At the HISS level, a H interstitial (Hᵢ) in c-boron nitride (overall spin moment 1 μB when the defect charge is 0, 0 μB when it is -1, metastable arrangement when it is 0) (remark: such values missed their lab check) shows a vertical photoluminescence energy for electron capture at charge 0 of 1.03 eV, a vertical defect-to-conduction-band transition energy, initial charge -1 of 4.52 eV, a vertical emission energy for radiative capture of a hole by the defect in charge state -1 of 2.13 eV and a vertical absorption energy for exciting a valence band electron to the defect at charge 0 of 5.62 eV.

According to DFT-r2SCAN, Ba on Hf's site next to a vacancy of O in monoclinic HfO2 [P21/c] (on the O site with 3 Hf neighbours at a mean 2.08 Å, net spin 1 μB at charge -1 and 0 μB at charge -2) (remark: the host also self-traps holes; such energies were too low in their lab check) has a vertical emission energy for radiative capture of a hole by the defect in charge state -2 of 3.55 eV.

According to HISS, C on Si's site next to C on Si's site in beta-Si3N4 [P63/m] (net spin 1 μB at charge -1 and 0 μB at charge -2, in a metastable form at charge -1) (remark: one charge is never the lowest (negative U); such values missed their lab check) has a vertical photoluminescence energy for electron capture at charge -1 of 3.68 eV, a vertical defect-to-conduction-band transition energy, initial charge -2 of 5.62 eV, a vertical emission energy for radiative capture of a hole by the defect in charge state -2 of 1.01 eV and a vertical absorption energy for exciting a valence band electron to the defect at charge -1 of 2.95 eV.

According to DFT-HSE06, a substitutional Ti atom (Ti_C) in cubic carbon [Fd-3m, no. 227] (total spin moment of 1 μB in the +1 charge state and 0 μB in the 0 charge state) (remark: such energies were too low in their lab check) has a vertical photoluminescence energy for electron capture at charge +1 of 4.98 eV and a vertical absorption energy for exciting a valence band electron to the defect at charge +1 of 0.31 eV.